Calculated properties

wurtzite GaN (No. 186), fluorine–phosphorus defect pair (F$_\text{N}$–P$_\text{N}$), defect charge +2, Cs point symmetry / RPBE at r2SCAN's lattice / mean P–Ga distance over 4 neighbors of the defect P atom in a 72-site cell with one k-point 2.204 Å / mean F–Ga distance over 4 neighbors of the defect F atom in a 72-site cell with one k-point 2.198 Å